First-principles data

Compound  Symmetry  Case  Theory  Remark  Initial-state Si 2p binding-energy shift from the perfect crystal (mean over 9 atoms 3.1 Å from the defect's centre) [eV]  Initial-state Si 2p binding-energy shift from the perfect crystal (one atom 3.2 Å from the defect's centre) [eV]
4H-SiC  P63mc  point defect Y_Si, 4H polytype, -1 charge state, Si site with 4 C neighbors at 1.88–1.89 Å  r2SCAN  such values missed their lab check; the frozen core may make Si's shifts 10 to 20% too large  -0.51  -0.46